DFT results

[r2SCAN+U] LiMn5O8 (C2/m): atomic volume = 10.5 Å³/atom
[r²SCAN] BiB5O9 (P1): atomic volume = 14.4 Å³/atom